DFT results

Compound  Symmetry  Case  Theory  Electron affinity [eV]
GeSiO4(001) slab  P21/c, #14  4.7 Å thick film  HSE06@PBE  3.45
zirconium molybdate  P-3m1, #164  two-dimensional structure, 1 ML  r2SCAN+rVV10  5.49